Calculations on Sc18Hf4Zn41 (No. 143) with r²SCAN yield an energy relative to the most stable decomposition products of 23 meV per atom and a DOS at the Fermi level of 0.54 per eV per atom.

With r²SCAN, we obtain for B2 HfCo an energy relative to the most stable decomposition products of -169 meV per atom and a DOS at the Fermi level of 0.38 per eV per atom.

With HSE06, we obtain for Ca7La16BeSn8O48 (P1) an energy relative to the most stable decomposition products of 50 meV per atom.

Calculations on Ba3O2(O2) (P63mc) with r²SCAN yield an energy relative to the most stable decomposition products of 73 meV per atom.

With r²SCAN, we obtain for SrCaEr6Ir14Si14 (No. 99) an energy relative to the most stable decomposition products of 5 meV per atom and a DOS at the Fermi level of 0.33 per eV per atom.

With r²SCAN+rVV10, we obtain for Zn2SnSiN4 (No. 33) an energy relative to the most stable decomposition products of 34 meV per atom and a cohesive energy per atom of 4.41 eV per atom.

With r²SCAN, we obtain for Sr2TiGeO6 (No. 225) an energy relative to the most stable decomposition products of 9 meV per atom.

Calculations on ordered Ta0.25Nb0.75N (No. 187) with r²SCAN yield an energy relative to the most stable decomposition products of 11 meV per atom and a DOS at the Fermi level of 0.06 per eV per atom.